pyrochlore indium germanate
functional: strained cells' levels (r2SCAN, without spin-orbit coupling)
deformation potential Ξ of the conduction band: 9.2 eV

ordered Mg0.5Hg0.5Te (No. 160)
functional: strained cells' levels (r2SCAN, without spin-orbit coupling)
deformation potential Ξ of the conduction band: 4.1 eV